At the r²SCAN + Boltzmann transport with a constant mean free path level, lanthanum aluminum bromide (La<sub>4</sub>Al<sub>5</sub>Br<sub>2</sub>) (space group Cmmm) (relaxed using the r2SCAN functional, c the shortest axis and b the longest) (remark: this method missed its lab check; so anisotropic that a polycrystal's value can lie far from the mean) shows an apparent carrier density from the size of the mean Hall coefficient at 295 K of 0.884 ×10²² cm⁻³ and a Hall mobility at 295 K per nm of mean free path of 1.45 cm²/(V s).
At the r²SCAN + Boltzmann transport with a constant mean free path level, magnesium nickel germanide (MgNi<sub>6</sub>Ge<sub>6</sub>) (space group P6/mmm) (crystal structure from r2SCAN) (remark: this method missed its lab check; so anisotropic that a polycrystal's value can lie far from the mean) shows an apparent carrier density from the size of the mean Hall coefficient at 295 K of 2.32 ×10²² cm⁻³ and a Hall mobility at 295 K per nm of mean free path of 2.06 cm²/(V s).
At the LAK + Boltzmann transport with a constant mean free path level, La<sub>2</sub>PBr<sub>2</sub> (space group P-3m1) (crystal structure from r2SCAN) (remark: the same calculation in r2SCAN missed its lab check; without dispersion, so weakly bound layers or chains may lie too far apart; so anisotropic that a polycrystal's value can lie far from the mean; numerically unsure, as it hardly conducts in one direction) shows an apparent carrier density from the size of the mean Hall coefficient at 295 K of 1.02 ×10²² cm⁻³.
According to r²SCAN+SOC + Boltzmann transport with a constant mean free path, stannite Cu₂HgSnTe₄ (geometry optimized at the r²SCAN level) (remark: the same calculation in r2SCAN missed its lab check; without dispersion, so weakly bound layers or chains may lie too far apart; its Fermi surface is small, so slight doping could change this greatly; it has a gap, or nearly one, in some functional, so may be no metal) has an apparent carrier density from the size of the mean Hall coefficient at 295 K of 0.0422 ×10²² cm⁻³ and a Hall mobility at 295 K per nm of mean free path of 3.30 cm²/(V s).
According to PBEsol + Boltzmann transport with a constant mean free path, Zr5Sn3Si (space group P63/mcm) (r2SCAN structure) (remark: the same calculation in r2SCAN missed its lab check; so anisotropic that a polycrystal's value can lie far from the mean) has an apparent carrier density from the size of the mean Hall coefficient at 295 K of 5.25 ×10²² cm⁻³ and a Hall mobility at 295 K per nm of mean free path of 0.509 cm²/(V s).
At the PBEsol + Boltzmann transport with a constant mean free path level, YNiAl (space group P-62m) (r2SCAN structure) (remark: the same calculation in r2SCAN missed its lab check; so anisotropic that a polycrystal's value can lie far from the mean) shows an apparent carrier density from the size of the mean Hall coefficient at 295 K of 11.4 ×10²² cm⁻³ and a Hall mobility at 295 K per nm of mean free path of 0.434 cm²/(V s).
According to PBEsol + Boltzmann transport with a constant mean free path, the Lu-Zn-Sn compound LuZnSn<sub>2</sub> (space group P4/nmm) (crystal structure from r2SCAN) (remark: the same calculation in r2SCAN missed its lab check) has an apparent carrier density from the size of the mean Hall coefficient at 295 K of 2.62 ×10²² cm⁻³ and a Hall mobility at 295 K per nm of mean free path of 1.72 cm²/(V s).
At the LAK + Boltzmann transport with a constant mean free path level, LaOs4Sb12 (space group Im-3) (r2SCAN structure) (remark: the same calculation in r2SCAN missed its lab check) shows an apparent carrier density from the size of the mean Hall coefficient at 295 K of 0.255 ×10²² cm⁻³ and a Hall mobility at 295 K per nm of mean free path of 6.50 cm²/(V s).
At the r²SCAN + Boltzmann transport with a constant mean free path level, TiReSi (space group P-62m) (r2SCAN structure) (remark: this method missed its lab check; so anisotropic that a polycrystal's value can lie far from the mean) shows an apparent carrier density from the size of the mean Hall coefficient at 295 K of 0.377 ×10²² cm⁻³ and a Hall mobility at 295 K per nm of mean free path of 4.63 cm²/(V s).
According to r²SCAN+SOC + Boltzmann transport with a constant mean free path, Nb2SnC MAX phase (space group P63/mmc) (r2SCAN structure) (remark: the same calculation in r2SCAN missed its lab check) has an apparent carrier density from the size of the mean Hall coefficient at 295 K of 2.95 ×10²² cm⁻³ and a Hall mobility at 295 K per nm of mean free path of 1.81 cm²/(V s).
According to HSE06 + Boltzmann transport with a constant mean free path, tungsten nickel phosphide (WNiP<sub>2</sub>) (space group P6<sub>3</sub>/mmc) (crystal structure from r2SCAN) (remark: the same calculation in r2SCAN missed its lab check) has an apparent carrier density from the size of the mean Hall coefficient at 295 K of 1.53 ×10²² cm⁻³ and a Hall mobility at 295 K per nm of mean free path of 1.64 cm²/(V s).
According to r²SCAN+SOC + Boltzmann transport with a constant mean free path, fluorite-type PtGa<sub>2</sub> (space group Fm-3m) (crystal structure from r2SCAN) (remark: the same calculation in r2SCAN missed its lab check) has an apparent carrier density from the size of the mean Hall coefficient at 295 K of 11.1 ×10²² cm⁻³ and a Hall mobility at 295 K per nm of mean free path of 0.666 cm²/(V s).
At the LAK + Boltzmann transport with a constant mean free path level, rhenium carbide (Re<sub>2</sub>C) (space group P6<sub>3</sub>/mmc) (crystal structure from r2SCAN) (remark: the same calculation in r2SCAN missed its lab check; so anisotropic that a polycrystal's value can lie far from the mean) shows an apparent carrier density from the size of the mean Hall coefficient at 295 K of 25.6 ×10²² cm⁻³ and a Hall mobility at 295 K per nm of mean free path of 0.218 cm²/(V s).
At the r²SCAN+SOC + Boltzmann transport with a constant mean free path level, scandium platinum phosphide (ScPtP) (space group Pnma) (r2SCAN-optimized geometry with lattice parameters b < a < c) (remark: the same calculation in r2SCAN missed its lab check; its Fermi surface is small, so slight doping could change this greatly) shows an apparent carrier density from the size of the mean Hall coefficient at 295 K of 0.261 ×10²² cm⁻³ and a Hall mobility at 295 K per nm of mean free path of 1.33 cm²/(V s).
At the PBEsol + Boltzmann transport with a constant mean free path level, silver bismuth oxide (Ag<sub>2</sub>BiO<sub>3</sub>) (space group Pnna) (r²SCAN geometry, a < b < c setting) (remark: the same calculation in r2SCAN missed its lab check; its Fermi surface is small, so slight doping could change this greatly; so anisotropic that a polycrystal's value can lie far from the mean) shows an apparent carrier density from the size of the mean Hall coefficient at 295 K of 0.0572 ×10²² cm⁻³ and a Hall mobility at 295 K per nm of mean free path of 6.81 cm²/(V s).
According to r²SCAN + Boltzmann transport with a constant mean free path, the Ca-Au compound CaAu (space group Cmcm) (crystal structure from r2SCAN, cell edges a, c, b in order of increasing length) (remark: this method missed its lab check) has an apparent carrier density from the size of the mean Hall coefficient at 295 K of 11.2 ×10²² cm⁻³ and a Hall mobility at 295 K per nm of mean free path of 0.397 cm²/(V s).